Calculated properties

## hexagonal VSi2 (vanadium disilicide) [P6_222], freestanding 1.17-nm-diameter nanowire oriented along the [2-1-10] direction, 39 atoms per repeat, as V13Si26
r2SCAN results
remark: this method missed its lab check on elements' work functions; partly reconstructed from the ideal cut; magnetic here, unlike the bulk, perhaps spuriously
electron work function: 4.40 eV

## trigonal Al3Ni2 [P-3m1], freestanding 0.74-nm-diameter nanowire oriented along the [10-10] direction, 22 atoms per repeat, as Al14Ni8
PBEsol on rescaled r²SCAN geometries results
remark: this method missed its lab check on elements' work functions; partly reconstructed from the ideal cut; a lower structure may have been missed; counted from a Fermi level inside its gap
electron work function: 4.34 eV

## an adlayer of acac on Al/Rh-terminated RhAl(110), 1.01 nm² cell, acac: acetylacetonate
rev-vdW-DF2 results
remark: a lone adsorbate has a lower form
work function at a coverage of 1.0 per nm²: 3.92 eV
average Bader charge per adsorbate at a coverage of 1.0 nm⁻²: -0.97 e

## tetragonal TaAs (tantalum arsenide) [I4_1md], freestanding 4.1 nm thick membrane with (001) surface orientation, made, 28 atomic layers, unlike faces with the top one Ta-terminated
PBEsol on rescaled r²SCAN geometries results
remark: this method missed its lab check on elements' work functions; the relaxation wasn't fully converged
electron work function W, mean of the top and bottom sides: 4.63 eV

## trigonal Al3Cu2 [P-3m1], freestanding 0.43-nm-diameter nanowire oriented along the [0001] direction, 5 atoms per repeat, as Al3Cu2
RPBE on rescaled r²SCAN geometries results
remark: this method missed its lab check on elements' work functions
electron work function: 3.91 eV

## cubic Mo3Si (trimolybdenum silicide) [Pm-3n], freestanding 0.96-nm-diameter nanowire oriented along the [100] direction, 24 atoms per repeat, as Mo18Si6
PBEsol on rescaled r²SCAN geometries results
remark: this method missed its lab check on elements' work functions
electron work function: 4.35 eV

## cubic AlOs [Pm-3m], freestanding 1.82 nm thick membrane with (111) surface orientation, made, 21 atomic layers, both faces Al-terminated
RPBE on rescaled r²SCAN geometries results
remark: this method missed its lab check on elements' work functions
electron work function: 4.62 eV

## Pd2Si [P-62m], free-standing 0.87 nm diameter [2-1-10] nanowire, 27 atoms per repeat, as Pd18Si9
PBEsol on rescaled r²SCAN geometries results
remark: this method missed its lab check on elements' work functions; partly reconstructed from the ideal cut
electron work function: 4.48 eV

## NbN(100) surface carrying 10.3 adsorbed hydrogen atoms per nm², with no adsorbates beforehand, 0.78 nm² cell
RPBE//r²SCAN+rVV10 results
remark: a rebuilt layer, which a real surface needn't reach
E_vac − EF: 3.98 eV
work function shift with respect to the unmodified surface: 0.98 eV

## PtAl [P213], free-standing 1.22 nm thick (100) film, 10 atomic layers, both faces Al/Pt-terminated and cut 0.92 Å above the next Al/Pt layer, with 4.2 N atoms/nm² adsorbed in an ordered layer on the top face
r2SCAN results
remark: this method missed its lab check on elements' work functions; the adsorbed layer is unstable against desorbing as molecules
electron work function W, mean of the top and bottom sides: 4.90 eV

## MoO2 adsorbed on Mo(111), 1.2 nm² cell
rev-vdW-DF2 results
work function at a coverage of 8.3 per nm²: 5.97 eV
average Bader charge per adsorbate at a coverage of 8.3 nm⁻²: -0.56 e
work function at a coverage of 10.0 per nm²: 5.67 eV
average Bader charge per adsorbate at a coverage of 10.0 nm⁻²: -0.48 e
work function at a coverage of 10.8 per nm²: 5.89 eV
average Bader charge per adsorbate at a coverage of 10.8 nm⁻²: -0.39 e

## Os [P63/mmc], free-standing 1.08 nm thick (0001) film, 5 atomic layers, with 7.7 H atoms/nm² adsorbed in an ordered layer on the top face
RPBE on rescaled r²SCAN geometries results
remark: this method missed its lab check on elements' work functions
electron work function W, mean of the top and bottom sides: 5.02 eV